| Crystal | Symmetry | Method | Remark | Result |
|---|---|---|---|---|
| GaAl$_2$N$_2$P | I$\bar{4}$m2 | LDA | - | volume 13.3 A^3/atom |
| VPO5 | P4/nmm | r2SCAN+D3(BJ) | doubtful: two programs disagree under rVV10 | lowest q = 0 optical phonon frequency ν$_{opt}$ (minus sign if imaginary) -29.11 cm⁻¹ |